Computed values

| formula | space group | case | theory | remark | result |
|---|---|---|---|---|---|
| beta-Si₃N₄ | - | Irᵢ defect, charge 0, spin 1/2, about C1 symmetry, nucleus: Si with 4 N at 1.72 to 1.77 Å, 2.69 Å from the atom with the most spin | DD-PBE0 on HSE06 geometries | - | integrated spin magnetization in the atom's Voronoi volume -0.004 electrons |
| hexagonal La2O3 | P-3m1 | Zr on La's site next to a vacancy of O, charge +2, spin 1/2, on the O site with 4 La at a mean 2.39 Å, about C3v symmetry, nucleus: La with 7 O at 2.35 to 2.79 Å, 3.72 Å from the atom with the most spin | r²SCAN on HSE06 geometries | - | integrated spin magnetization in the atom's Voronoi volume 0.030 electrons |
| m-HfO₂ | - | Sr(Hf)–Sn(Hf) pair, charge -1, spin 1/2, about C1 symmetry, nucleus: Hf with 7 O at 1.98 to 2.33 Å, 2.19 Å from the atom with the most spin | hybrid DFT (HSE06) | this charge is never the stable one | integrated spin magnetization in the atom's Voronoi volume -0.015 electrons; PAW-sphere s spin population of the atom -0.001 electrons; atomic p spin population ρ_p (PAW sphere) -0.001 electrons; atomic d spin population ρ_d (PAW sphere) -0.014 electrons |
| monoclinic Ga₂O₃ | - | Mg(Ga)–Cl(O) pair, charge +1, spin 1/2, on the O site with 3 Ga at a mean 1.91 Å and the Ga site with 6 O at a mean 2.00 Å, about C1 symmetry, nucleus: Mg with 5 O at 1.95 to 2.17 Å and 1 Cl at 2.40 Å, part of the defect, 2.17 Å from the atom with the most spin | PBEsol on HSE06 geometries | - | integrated spin magnetization in the atom's Voronoi volume -0.003 electrons |
| monoclinic ZrO₂ | - | N(O)–Cl(O) pair, charge -1, spin 1/2, on the O site with 4 Zr at a mean 2.21 Å and the O site with 3 Zr at a mean 2.09 Å, about C1 symmetry, nucleus: Zr with 7 O at 2.06 to 2.30 Å, 5.56 Å from the atom with the most spin | hybrid DFT (HSE06) | - | integrated spin magnetization in the atom's Voronoi volume 0.005 electrons; PAW-sphere s spin population of the atom 0.001 electrons; atomic d spin population ρ_d (PAW sphere) 0.003 electrons |
| GaAs | - | Ga(As)–B(Ga) pair, charge +1, spin 1/2, about Cs symmetry, nucleus: Ga with 3 As at 2.44 to 2.47 Å and 1 Ga at 2.57 Å, 2.57 Å from the atom with the most spin, mean of 2 alike | r²SCAN on HSE06 geometries | probably depends on the cell's size | integrated spin magnetization in the atom's Voronoi volume 0.128 electrons |
| rutile SnO₂ | - | In(Sn) defect, charge +1, spin 1, about C2v symmetry, nucleus: Sn with 6 O at 2.06 to 2.07 Å, 3.73 Å from the atom with the most spin, mean of 2 alike | DD-PBE0 on HSE06 geometries | - | integrated spin magnetization in the atom's Voronoi volume 0.000 electrons |
| 4H-SiC | - | Mg(Si)–Ga(Si) pair, 4H polytype, charge 0, spin 3/2, on the hexagonal site of Si and the quasi-cubic site of Si, about Cs symmetry, nucleus: Si with 4 C at 1.85 to 1.88 Å, 5.02 Å from the atom with the most spin, mean of 2 alike | hybrid DFT (HSE06) | - | integrated spin magnetization in the atom's Voronoi volume 0.001 electrons; PAW-sphere s spin population of the atom -0.003 electrons; atomic p spin population ρ_p (PAW sphere) -0.005 electrons; atomic d spin population ρ_d (PAW sphere) 0.009 electrons |
| α-Al₂O₃ | - | Nb(Al) defect, charge -1, spin 3/2, about C3 symmetry, nucleus: Nb with 6 O at 2.11 to 2.16 Å, part of the defect and with the most spin | DD-PBE0 on HSE06 geometries | - | integrated spin magnetization in the atom's Voronoi volume 2.208 electrons |
| Si | - | Se(Si)–Au(Si) pair, charge +2, spin 1/2, about Cs symmetry, nucleus: Si with 4 Si at 2.34 to 2.37 Å, 6.08 Å from the atom with the most spin, mean of 2 alike | DD-PBE0 on HSE06 geometries | - | integrated spin magnetization in the atom's Voronoi volume 0.034 electrons |
| cubic Y₂O₃ | - | V(O)–N(O) pair, charge 0, spin 1/2, about C1 symmetry, nucleus: Y with 4 O at 2.20 to 2.34 Å and 1 N at 2.25 Å, 4.25 Å from the atom with the most spin | PBEsol on HSE06 geometries | - | integrated spin magnetization in the atom's Voronoi volume 0.165 electrons |
| GaN | - | F(N)–F(N) pair, charge +1, spin 1/2, about C1 symmetry, nucleus: Ga with 3 N at 1.97 to 1.99 Å and 1 Ga at 2.51 Å, 3.13 Å from the atom with the most spin | PBEsol on HSE06 geometries | this charge is never the stable one | integrated spin magnetization in the atom's Voronoi volume 0.059 electrons |
| sinoite (Si₂N₂O) | - | Cr(Si) defect, charge +1, spin 1/2, about C1 symmetry, nucleus: Si with 1 O at 1.61 Å and 3 N at 1.71 to 1.76 Å, 3.07 Å from the atom with the most spin | hybrid DFT (HSE06) | - | integrated spin magnetization in the atom's Voronoi volume 0.004 electrons; PAW-sphere s spin population of the atom 0.001 electrons; atomic p spin population ρ_p (PAW sphere) 0.001 electrons; atomic d spin population ρ_d (PAW sphere) 0.001 electrons |
| zircon-type HfSiO₄ | - | Ti(Hf)–P(Si) pair, charge -2, spin 1/2, about C1 symmetry, nucleus: Hf with 8 O at 2.10 to 2.30 Å, 3.65 Å from the atom with the most spin | hybrid DFT (HSE06) | - | integrated spin magnetization in the atom's Voronoi volume 0.003 electrons; atomic d spin population ρ_d (PAW sphere) 0.003 electrons |
| zinc-blende SiGe | F-43m | Sn on Ge's site next to a vacancy of Si, an ordered alloy, charge 0, spin 1, about C3v symmetry, nucleus: Ge with 3 Si at 2.40 to 2.45 Å, with the most spin, mean of 3 alike | PBEsol on HSE06 geometries | the ground state is unsure; probably depends on the cell's size | integrated spin magnetization in the atom's Voronoi volume 0.177 electrons |
| Ge | - | W(Ge) defect, at the measured lattice, charge 0, spin 1, about Td symmetry, nucleus: Ge with 3 Ge at 2.45 Å and 1 W at 2.48 Å, 2.48 Å from the atom with the most spin, mean of 4 alike | DD-PBE0 on HSE06 geometries | - | integrated spin magnetization in the atom's Voronoi volume 0.020 electrons |